DFT results

compound; symmetry; theory; result
CaPdP2O7; Imma; phonons at Γ and the response to a field (r²SCAN); "AMSET input static dielectric constant ε_0 9.8; effective polar optical phonon energy 42 meV"
TlPd2Se3; P-3m1; hybrid DFT (HSE06); calculated lowest direct bandgap 0.67 eV